According to ωB97M-V//r2SCAN+rVV10, the reaction Hf(NMe2)* + F* + HNMe2(g) → Hf(NMe2)2* + HF(g) at a top Hf atom (originally bonded to 6 F; already out on the surface, 6.3 Å from its lattice site) on HfO2(-111) (monoclinic, fluorinated surface, 18.3 F/nm²) (reconstructed surface, 1.31 nm² cell) (remark: not checked against measurements; includes a rearrangement of the surface; the surface has many rebuilt forms, and lower ones may exist; the surface is metastable, as it has a lower form) has a reaction energy of ligand uptake of 1.00 eV.
According to HSE06-D3(BJ)//r2SCAN+rVV10, the reaction Ga* + F* + HCOOH(g) → Ga(HCOO)* + HF(g) at the added Ga atom (originally bonded to 6 F) on GaF3(01-12) with one added GaF3 unit (2.01 nm² cell) (remark: not checked against measurements; a state may be metastable) has a reaction energy of ligand uptake of -0.65 eV.